Calculated properties

Compound  Space group  System  Method  Remark  Average DOS within approximately ±0.2 eV of the Fermi level [states/eV per atom]
palladium monosilicide  P4/nmm  (001)-oriented surface, film thickness 20.1 Å  PW91  doubtful  0.272
NbW  Cmmm  (100)-oriented surface, film thickness 8.0 Å  PBEsol  -  0.993